DFT results

[r²SCAN+rVV10] AgCd2AlTe4 (I-42m): total magnetic moment per atom = 0.0 Bohr magnetons per atom
[r2SCAN meta-GGA] tungsten phosphide (WP) (P-6m2): shear modulus = 156 GPa, Young's modulus = 388 GPa
[r2SCAN meta-GGA] Ti5Sb3 (P63/mcm): K_0 = 108 GPa
[a fit to the RPA's screening (on r²SCAN's bands)] PbCd3Zn8Te12 (P1): range-separation parameter = 1.15 Å⁻¹
[r2SCAN meta-GGA] Sr3Ni6Sb4P2 (Immm) (remark: another defect is cheaper): lowest energy change on exchanging the positions of two dissimilar atoms = 2.52 eV
[r²SCAN+U] beta-nickel diphosphate, neutral O vacancy: vacancy-induced change in total magnetic moment = 0.00 Bohr magnetons
[r²SCAN+rVV10, for its lowest face] tetragonal TlSe (I4/mcm): surface energy γ = 0.33 J/m², ionisation potential (IP) of the facet = 4.51 eV
[HSE06 hybrid DFT] Mg7NiTa16O48 (Fmmm): density = 7.89 g cm⁻³, energy above the lowest-energy combination of other phases = 2 meV per atom
[HSE06 hybrid DFT] Bi3GaO6 (Cmc21): calculated minimum direct energy gap = 4.04 eV, calculated energy gap including spin-orbit interaction = 3.14 eV, density = 8.34 g cm⁻³, energy above the lowest-energy combination of other phases = 64 meV per atom
[r²SCANh] trirutile magnesium bismuthate: V/N = 13 Å³/atom
[derived from HSE06, and from the study of doping limits (r²SCAN+rVV10, against HSE06's band edges)] InGeSe (R-3m): separation of the n-type and p-type Fermi-level pinning energies = 2.00 eV
[G0W0@r²SCAN] ilmenite cadmium metastannate: calculated E_g,dir − E_g (G0W0, no excitonic effects) = 0.12 eV